Simulation summary

Rh(001) on Ti-ended PbTiO3(100) (tetragonal perovskite structure) by r²SCAN+rVV10 -> spacing 1.72 Å
Cr (110)/YF3 (010) by r²SCAN+rVV10 -> spacing 1.84 Å
Sb (0001)/β-gallia-structured Ga2O3 (100) by r²SCAN+rVV10 -> spacing 3.20 Å
Ru(0001) on Ti-ended PbTiO3(100) (tetragonal perovskite structure) by r²SCAN+rVV10 -> spacing 2.08 Å
Ni (001)/LaInO3 (010) by r²SCAN+rVV10 -> spacing 1.59 Å
W (110)/ZnO (11−20) by r²SCAN+rVV10 -> spacing 1.74 Å
Ta (110)/rutile-structured TiO2 (101) by r²SCAN+rVV10 -> spacing 1.43 Å
Nb (110)/TiO2-ended BaTiO3 (001) by r²SCAN+rVV10 -> spacing 1.81 Å
TiAl (101)/β-gallia-structured Al2O3 (100) by r²SCAN+rVV10 -> spacing 2.33 Å
Ti (0001)/LiYF4 (112) by r²SCAN+rVV10 -> spacing 1.52 Å
V (110)/baddeleyite-structured HfO2 (−111) by r²SCAN+rVV10 -> spacing 1.29 Å
Cu (001)/Nb2O5 (100) by r²SCAN+rVV10 -> spacing 1.73 Å
Os (0001)/Ti-ended PbTiO3 (100) by r²SCAN+rVV10 -> spacing 2.10 Å
RuAl (110)/AlF3 (01−12) by r²SCAN+rVV10 -> spacing 2.15 Å
Fe(110) on TiO2(110) (rutile structure) by r²SCAN+rVV10 -> spacing 1.37 Å
Cr(110) on Al2O3(11−20) (corundum structure) by r²SCAN+rVV10 -> spacing 1.70 Å
Y(0001) on YF3(111) (β-YF3 structure) by r²SCAN+rVV10 -> spacing 1.48 Å
Pd (001)/CuAlO2 (01−12) by r²SCAN+rVV10 -> spacing 2.02 Å
Mo (110)/polar orthorhombic hafnia-structured ZrO2 (210) by r²SCAN+rVV10 -> spacing 1.89 Å
Mo (110)/YPO4 (100) by r²SCAN+rVV10 -> spacing 2.06 Å
TiAl (101)/tetragonal zirconia-structured ZrO2 (001) by r²SCAN+rVV10 -> spacing 1.30 Å
V (110)/LiYF4 (112) by r²SCAN+rVV10 -> spacing 1.79 Å
Fe (110)/ZnGa2O4 (001) by r²SCAN+rVV10 -> spacing 1.61 Å
Cr(110) on ZrO2(001) (baddeleyite structure) by r²SCAN+rVV10 -> spacing 1.48 Å
Cu(111) on Al2O3(11−20) (corundum structure) by r²SCAN+rVV10 -> spacing 1.79 Å
Ta (110)/ThO2 (111) by r²SCAN+rVV10 -> spacing 1.81 Å
Cr (110)/brookite-structured TiO2 (110) by r²SCAN+rVV10 -> spacing 1.25 Å
Hf (0001)/Sr-ended SrHfO3 (101) by r²SCAN+rVV10 -> spacing 2.59 Å
Ti (0001)/YF3 (001) by r²SCAN+rVV10 -> spacing 1.70 Å
Nb (110)/tetragonal zirconia-structured HfO2 (001) by r²SCAN+rVV10 -> spacing 1.44 Å
Rh (001)/La2SiO5 (100) by r²SCAN+rVV10 -> spacing 2.28 Å
Ir (001)/MgAl2O4 (001) by r²SCAN+rVV10 -> spacing 2.33 Å